cubic HfO2(110) grown on InAs(110), fit 2 by r2SCAN+rVV10 => interface separation energy 0.788 J m⁻², shortest interfacial contact distance 2.06 angstrom, potential step due to the interface dipole -1.61 eV
BaSnF6(01-12) grown on InP(110) by r2SCAN+rVV10 => interface separation energy 0.413 J m⁻², shortest interfacial contact distance 2.30 angstrom, potential step due to the interface dipole -0.0980 eV
NiAl(110) grown on WSi2(001) by r2SCAN+rVV10 => interface separation energy 3.04 J m⁻², shortest interfacial contact distance 2.21 angstrom, contact potential difference Φ(NiAl) − Φ(WSi2) 0.320 eV
ordered CdSe0.2S0.8 [R3m] by derived from HSE06 and from an estimate of the branch point (r2SCAN) => shifted CNL position E_CNL − EV 1.460 eV
MgCl2 on WTeS by r2SCAN+rVV10 with HSE06 band edges (remark: this method failed a lab check: barrier for holes) => valence band discontinuity ΔEv (positive if higher in WTeS) 3.17 eV
Ge2Sb2Te5(0001) grown on SrS(100) by r2SCAN+rVV10 => interface separation energy 0.326 J m⁻², shortest interfacial contact distance 3.54 angstrom, potential step due to the interface dipole 0.353 eV
Ni(111) on ZnTiO3(10−14) (ilmenite structure) by r2SCAN+rVV10 (remark: this method failed a lab check: a work of adhesion's change between two substrates) => work of interfacial separation per unit area 1.56 J m⁻², adhesion work (no more than twice the surface energy of the metal) 1.56 J m⁻², contact angle (CA) 112 °
HgF2(100) deposited on Cu2ZnGeTe4(001) by r2SCAN+rVV10 with HSE06 band edges => valence band discontinuity ΔEv (positive if higher in HgF2) -2.26 eV, conduction band discontinuity ΔEc (positive if higher in HgF2) -0.169 eV
CoTe [P63/mmc] by DFT (r2SCAN) => mass per unit volume 8.31 g/cm³, energy above the convex hull of competing phases 84 meV per atom, cohesive energy Ec 3.53 eV/atom, electronic density of states at the Fermi level N(EF) 0.31 per eV per atom [lab value: density 8.77 g/cm³ (B8)]
AlN(10-10) deposited on SrSi6N8(100) by r2SCAN+rVV10 with HSE06 band edges => valence band discontinuity ΔEv (positive if higher in AlN) -1.25 eV, conduction band discontinuity ΔEc (positive if higher in AlN) -0.0431 eV
α-W(110) grown on ScPt(110) by r2SCAN+rVV10 => interface separation energy 3.70 J m⁻², shortest interfacial contact distance 2.55 angstrom, contact potential difference Φ(W) − Φ(ScPt) 1.39 eV
YSi(001) grown on Sr2ZnN2(001), fit 2 by r2SCAN+rVV10 => shortest interfacial contact distance 2.21 angstrom, potential step due to the interface dipole 2.58 eV
interface of Ga0.5625Al0.4375As with GaAs, (110) orientation, at the in-plane lattice constant of GaAs by HSE06 with spin–orbit coupling => conduction band discontinuity ΔEc (positive if higher in GaAs) -0.370 eV, valence band discontinuity ΔEv (positive if higher in Ga0.5625Al0.4375As) -0.247 eV, calculated bandgap of Ga0.5625Al0.4375As 1.92 eV, calculated bandgap of GaAs 1.30 eV
monolayer In2Se3-tet stacked on monolayer ZrNI by r2SCAN+rVV10 with HSE06 band edges (remark: this method failed a lab check: barrier for holes) => valence band discontinuity ΔEv (positive if higher in ZrNI) 0.0948 eV
Nb/BeTe(001) by r2SCAN with HSE06 band edges (remark: this method failed a lab check: a barrier's change between two contacts on one III–V crystal; this method failed a lab check: a barrier's change between two nitrides or other such compounds on Si or Ge) => ΦBn 1.90 eV, ΦBp 0.505 eV
ordered TiSb0.5P0.5 [P63/mmc] by DFT (r2SCAN) => area of the smallest commensurate cell on diamond(001) with at most 2% strain 158 Å²